Computed values

Ge₄Si₁₁C (space group Cm) | PBEsol | lattice parameter a 16.48 Å | lattice constant b 3.777 Å | unit-cell edge length c 12.57 Å
Hf₂Ti₃CN₄ (space group I4mm), P substituting for N (PN) (site 2 of 4), 1 of 20 replaced | r²SCAN | lattice parameter a 3.134 Å | unit-cell edge length c 22.16 Å | average of the 6 shortest interatomic distances from the doping site 2.384 Å | ΔV/V (per-atom volumes) 2.646 %
KTeOF3 (space group P21), In substituting for Te, 12.5% In | PBEsol | lattice parameter a 5.976 Å | lattice constant b 4.780 Å | unit-cell edge length c 7.798 Å | average of the 4 shortest interatomic distances from the doping site 2.046 Å | ΔV/V (per-atom volumes) -0.446 %
1T-platinum diselenide, Sc substituting for Pt (ScPt), 1 of 9 replaced | rVV10 | lattice parameter a 3.808 Å | unit-cell edge length c 5.397 Å | average of the 6 shortest interatomic distances from the doping site 2.684 Å | ΔV/V (per-atom volumes) 3.541 %
Hf3ZrSe7Te (space group P3m1) | r2SCAN+D3(BJ) | lattice parameter a 3.772 Å | unit-cell edge length c 25.15 Å
ScCoPdZn intermetallic (space group F-43m) | r²SCAN | lattice parameter a 6.118 Å
chalcopyrite copper indium sulfide (space group I-42d), Sb substituting for In (SbIn), 1 of 8 replaced | r²SCAN | lattice parameter a 5.547 Å | unit-cell edge length c 11.17 Å | average of the 4 shortest interatomic distances from the doping site 2.651 Å | ΔV/V (per-atom volumes) 1.313 %
Nb2Pt9Au (space group P4/mmm) | r²SCAN | lattice parameter a 3.984 Å | unit-cell edge length c 11.89 Å
silver carbonate (space group P2₁/m), Se substituting for C (SeC), dopant: Se, 25% | r²SCAN | lattice parameter a 3.462 Å | lattice constant b 9.847 Å | unit-cell edge length c 4.688 Å | average of the 3 shortest interatomic distances from the doping site 1.711 Å | ΔV/V (per-atom volumes) 6.370 %
Cd₂HgSeTe₂ (space group Cmc2₁) | r²SCAN | lattice parameter a 13.62 Å | lattice constant b 7.855 Å | unit-cell edge length c 7.444 Å
BaH₂O₇Br₂ (space group C2/c) | r²SCAN | lattice parameter a 12.88 Å | lattice constant b 7.941 Å | unit-cell edge length c 9.061 Å | β (conventional cell) 131.7 °
ZrTaNb4N6 (space group P3m1), Sb substituting for Nb (site 4 of 4), 1 in 16 | r²SCAN | lattice parameter a 3.010 Å | unit-cell edge length c 16.82 Å | average of the 6 shortest interatomic distances from the doping site 2.361 Å | ΔV/V (per-atom volumes) 1.379 %
Sr₂CrN₃ (strontium chromium nitride) (space group P-1), Ba substituting for Sr (BaSr) (site 1 of 2), 1 of 12 replaced | r²SCAN | lattice parameter a 5.763 Å | lattice constant b 5.965 Å | unit-cell edge length c 6.667 Å | average of the 6 shortest interatomic distances from the doping site 2.764 Å | ΔV/V (per-atom volumes) 1.457 %
CaMg₆Cu₆ intermetallic (space group P6/mmm) | r²SCAN | lattice parameter a 5.232 Å | unit-cell edge length c 9.175 Å
LaBi₃ intermetallic, (100)-oriented film, approximately 9 Å in thickness, {110}-oriented with respect to the parent tetragonal axes | PBEsol | lattice parameter a 4.688 Å | lattice constant b 11.03 Å | avg. NN distance rNN 3.247 Å | separation of the outermost nuclei along the surface normal 7.545 Å
TiTaMnIr intermetallic (space group F-43m) | PBEsol | lattice parameter a 6.125 Å | density 13.76 g/cm3 | avg. NN distance rNN 2.652 Å | smallest interatomic separation 2.652 Å